[HSE06] Ag2TeO3 (P21/c), (001) surface, 7.2 Å film: ionization potential = 5.6 eV